Computed values

compound	space group	case	functional	result
Ag2Bi2ZrO4Se2	I4/mmm	-1.5% biaxial strain in the (001) plane	PBEsol	electron effective mass 0.24 electron masses
ordered GaP₀.₈₇₅Sb₀.₁₂₅	I4̄2m	(001) in-plane biaxial strain of +0.8%	GFN1-xTB (tight binding)	energy relative to the unstrained cell 0.900 meV/atom; mean in-plane stress, positive in tension 0.778 GPa